Calculated properties

Crystal, Symmetry, System, Functional, Result
InLiO, C2/m, at 8 GPa, rev-vdW-DF2, average DOS within approximately ±0.4 eV of the Fermi level 0.143 states/eV per atom
monoclinic GeHf2N4, P21/m, -, DFT-LDA, mean atomic volume 14 Å^3/atom